DFT results

Lu₂Fe₂Ga [No. 71] | r2SCAN meta-GGA | average volume per atom 18 A^3/atom